| Crystal | Space group | Case | Theory | Remark | Result |
|---|---|---|---|---|---|
| monoclinic AgNi(CO3)2 | C2/c | (11-1)-oriented surface, 2 O termination above C, from the bulk band edges | r²SCAN+U | - | CBM depth below vacuum 6.25 eV |
| Ca3Al2As4 | C2/c | V on Al's site, in the growth that favours it most | r²SCAN with HSE06 band edges | - | formation energy with the Fermi level at midgap 0.54 eV |
| cubic ScMoF6 | Fm-3m | (110)-oriented surface, half a plane of F termination above ScMoF2, from the bulk band edges | r²SCAN+U | - | CBM depth below vacuum 3.98 eV |
| orthorhombic CaTi2O5 | Pbam | lanthanum-on-calcium substitution | r²SCAN with HSE06 band edges | further charges may be stable; Its formation energy is below zero at every Fermi level, so either the crystal takes up this defect in bulk, or a competing phase that would limit it isn't listed | ZPL position for hole capture by a center of charge 0 3.69 eV; reorganization energy for hole capture by the q = 0 defect 0.58 eV; mean energy of the phonons coupled to hole capture by a centre of charge 0 84 meV; lower-bound estimate of the Huang–Rhys parameter S for hole trapping in charge state 0 6.9; classical NMP hole-capture barrier (initial charge state 0) 4.16 eV; photoluminescence peak energy for radiative recombination of a valence-band hole with the defect in charge state 0 3.11 eV |
| cubic Sc4C3 | I-43d | hafnium-on-scandium substitution, at the allowed chemical potentials that minimize its formation energy | r²SCAN with HSE06 band edges | further charges may be stable | formation energy with the Fermi level at midgap 0.87 eV |
| MnGaSe3 | Cmc21 | - | r²SCAN+rVV10 | - | monolayer work function 5.54 eV; single-layer total magnetization 4 μB per formula unit; vertical distance between the top and bottom atoms of a layer 7.25 Å; layer-to-layer distance in the crystal 9.69 Å; d_min (interlayer, atom to atom) 3.80 Å |
| cubic Ni2Sc2O7 | Fd-3m | iron-on-nickel substitution | hybrid DFT (HSE06) | further charges may be stable | trap level Et − Ev (+/0) 0.88 eV; trap depth Ec − Et (+/0) 1.13 eV |
| cubic V6MnGa | Pm-3 | (100)-oriented surface, half a plane of V termination above V2Mn and, on the other side, half a plane of V termination above V2Ga | DFT (r2SCAN) | - | average surface energy 2.59 J/m2; mean surface stress (fxx + fyy)/2 (tension positive) 1.3 N/m |
| monoclinic CaS3O10 | P21/c | (001)-oriented surface, O (out of 3 O) termination above O, S, O, 2 O (out of 3 O), SO, O, O, CaO2, 2 S, CaO2, O, O, SO, 3 O, O, S, O, O, S, O, 3 O, SO and 2 O | DFT (r2SCAN) | - | specific surface energy 0.17 J/m2 |
| monoclinic C12H16CaK2N12O16 | C2/m | (11-1)-oriented surface, H termination above O | r²SCAN+rVV10 | - | specific surface energy 0.22 J/m2 |
| Nb2P4O15 | P21 | O vacancy, site 2a at 0.48 0.77 0.72 | r²SCAN with HSE06 band edges | further charges may be stable | ZPL position for hole capture by a center of charge +1 3.15 eV; reorganization energy for hole capture by the q = +1 defect 1.05 eV; mean energy of the phonons coupled to hole capture by a centre of charge +1 114 meV; classical NMP hole-capture barrier (initial charge state +1) 1.06 eV; photoluminescence peak energy for radiative recombination of a valence-band hole with the defect in charge state +1 2.11 eV; PL band width W(300 K) for hole capture by the +1 state 0.82 eV |
| cubic NiGaCr4S8 | F-43m | (110)-oriented surface, S (out of CrS2) termination above CrS (out of CrS2), NiGaCr2S4 and CrS2, from the bulk band edges | DFT (r2SCAN) | - | VBM depth below vacuum 5.66 eV |